Computed values

Cl2 V1 in No. 12
functional: r2SCAN+D3(BJ)-ATM
volume: 21 Å³ per atom